Computed values

delafossite CuAlO2 (space group R-3m) by r²SCAN+U with the gap of HSE06, with independent particles → k (film, λ = 193 nm) 1.40, Re(ñ) of the film at 193 nm 1.39
pyrite-type rhodium ditelluride by r²SCAN, with independent particles → k (film, λ = 193 nm) 1.34, Re(ñ) of the film at 193 nm 1.76
Dy2NiRuO6 double perovskite by r²SCAN with the gap of HSE06, with independent particles → k (film, λ = 193 nm) 0.82, Re(ñ) of the film at 193 nm 2.21, layer thickness d (OD = 3, λ = 193 nm) 127 nm
orthorhombic ordered W0.25Mo0.75 (space group No. 72) by r²SCAN, with independent particles → k (film, λ = 193 nm) 3.09, Re(ñ) of the film at 193 nm 1.09, layer thickness d (OD = 3, λ = 193 nm) 35 nm
Zr3O (space group Cmmm) by r²SCAN, with independent particles → k (film, λ = 193 nm) 1.97, Re(ñ) of the film at 193 nm 1.29, layer thickness d (OD = 3, λ = 193 nm) 56 nm
tetragonal Ba2HfTiO6 (space group No. 123) by r²SCAN with the gap of HSE06, with independent particles → k (film, λ = 193 nm) 0.58, Re(ñ) of the film at 193 nm 2.03
hexagonal ThNiAg (space group No. 189) by r²SCAN, with independent particles → k (film, λ = 193 nm) 1.74, Re(ñ) of the film at 193 nm 1.27
orthorhombic BaPd2Al5 (space group No. 71) by r²SCAN, with independent particles → k (film, λ = 193 nm) 1.64, Re(ñ) of the film at 193 nm 1.04, layer thickness d (OD = 3, λ = 193 nm) 69 nm